Calculated properties

crystal, space group, method, heat of formation [eV per atom]
ScGeAsO₆, #149, DFT-r2SCAN, -2.23
CsLiGa₂S₂Cl₄, #144, DFT-HSE06, -1.45
ScTi4N5, R-3m, DFT-r2SCAN, -1.99
YZnPO, #129, DFT-HSE06, -1.97
Ge₄S₅, #164, DFT-PBEsol, -0.28
Ga4ON3, P-43m, DFT-r2SCAN, -0.70
Na₂LaAg(BO₃)₂, #14, DFT-HSE06, -2.33
Li₂MgS₂, #164, DFT-HSE06, -1.49
Y₅C₁₈P₄, #164, r2SCAN+rVV10, -0.57
NaLaSn₂(P₂Se₆)(P₂S₆), #1, DFT-r2SCAN, -0.69
UV(BO₃)₂, #148, r2SCAN+U, -2.90
YGeTaO₆, #149, DFT-r2SCAN, -2.92